Computed values

[HSE06+D3] Ca2Zn2As2Te (R-3m): total magnetic moment per atom = 0.00 Bohr magnetons per atom